First-principles data

compound & space group & system & theory & remark & result \\
\hline
Ru(0001) (clean surface) & - & tetrakis(dimethylamido)hafnium adsorbed on a full inhibitor layer of CF3COOH (bound by CF3COOH → C2O2F3* + ½ H2; 6.3 per nm²), lateral cell area: 1.57 nm² & r2SCAN+rVV10 & not checked against measurements; the adsorbed precursor is ionized, so this holds only at about one per cell & adsorption energy for molecular (undissociated) adsorption, negative if favourable -0.95 eV \\
monoclinic GaInO4Zn & P2/m & Al-F pair (Al_Ga–F_i), Ga and Zn ordered in rows, charge +2, spin 3/2, about C1 symmetry, nucleus: F with 1 Al at 1.84 Å and 2 Zn at 2.01 to 2.03 Å, part of the defect, 2.28 Å from the atom with the most spin & PBEsol on HSE06 geometries & - & atomic spin population (Voronoi partitioning) 0.030 electrons \\
reaction Ir(CH2CHCHCH2)Cp(g) + 121/12 O2(g) → Ir(s) + 9 CO2(g) + 10/3 H2(g) + 13/6 H2O(g) & - & - & RPBE//rev-vdW-DF2 & this method missed its lab check, putting depositions too far uphill & electronic energy of reaction -41.66 eV; free energy of reaction, ΔG_r, at 200 °C and a partial pressure of 1 bar for each gas -43.69 eV; free energy of reaction, ΔG_r, at 300 °C and a partial pressure of 1 bar for each gas -44.06 eV; free energy of reaction, ΔG_r, at 400 °C and a partial pressure of 1 bar for each gas -44.44 eV \\
gaseous Si(SiH3)F3 & - & name: trifluoro(silyl)silane & CCSD(T)//ωB97X-D3(BJ) & - & vertical ionization energy 11.91 eV; adiabatic ionization energy 10.59 eV \\
clean (10-10)-oriented AlN surface & - & C atom (bonded to O, and to Al of the surface) of intact adsorbed CO, coverage 1.08 × 10¹⁴ cm⁻² & HSE06 ΔSCF on r2SCAN+rVV10 geometries & not checked against measurements; less sure, as electrons probably drifted into a level that the hole pulls down & C 1s core-level shift (CLS) from the line of C bound to O in gas-phase CO -3.14 eV \\
S adatom on free-standing monolayer GaS & - & - & HSE & the same atoms are lower as another defect; not checked against measurements & binding energy of the free neutral atom to the sheet (positive if bound) 1.29 eV \\
gas-phase dissociative electron attachment e⁻ + SnMe(OH)3 → Sn(OH)3⁻ + CH3 & - & - & B2GP-PLYP-D3(BJ)//ωB97X-D3(BJ) & not checked against measurements & thermochemical onset at 0 K -0.14 eV \\
a-Ga2O3 & - & Ga atom (bonded to 5 O; 2.96 Å from the defect) at an O vacancy holding one H (charge +1; as H on metal; the missing O was bonded to 3 Ga; nearest metals Ga at 1.8 Å, Ga at 1.9 Å, Ga at 2.4 Å, Ga at 3.3 Å and Ga at 3.6 Å) & r²SCAN & such values missed their lab check; a learned potential made the glass & ⁷¹Ga C_Q 13.3 MHz; EFG asymmetry parameter η 0.19 \\
single W adatom on a 3% biaxially stretched W(110) surface & - & - & transition-state theory on PBEsol with r2SCAN+rVV10's prefactor & not checked against measurements & surface-diffusion hop rate per path, lowest-barrier direction, 25 °C 1.1e-05 s⁻¹; surface-diffusion hop rate per path, lowest-barrier direction, 100 °C 0.030 s⁻¹; surface-diffusion hop rate per path, lowest-barrier direction, 250 °C 260 s⁻¹; surface-diffusion hop rate per path, lowest-barrier direction, 400 °C 39000 s⁻¹ \\
dissociative electron ionisation of an isolated CBr molecule into C⁺, neutral Br and 2 outgoing electrons & - & - & ωB97M-V//ωB97X-D3(BJ) & not checked against measurements & thermochemical onset at 0 K 14.62 eV \\
gas-phase reaction InMe2(dmp) → InMe(dmp) + Me & - & dmp: 3-dimethylaminopropyl & PBE0-D3(BJ) & not checked against measurements & reaction enthalpy for bond cleavage at 298 K 266.3 kJ/mol; reaction entropy at 298 K and 1 bar 155 J/(mol K) \\
one N2 molecule on free-standing monolayer h-BN with a triangular nine-atom hole (six B and three N) whose 9 rim atoms each carry one H & - & - & transition-state theory on RPBE-D3(0) on r2SCAN+rVV10 geometries & not checked against measurements; a lower path may be missing; rough, by a factor of ten or more; no tunnelling & common logarithm of the passage rate in s⁻¹ through one opening from gas at 1 bar and 25 °C 6.0; common logarithm of the passage rate in s⁻¹ through one opening from gas at 1 bar and 400 °C 6.6 \\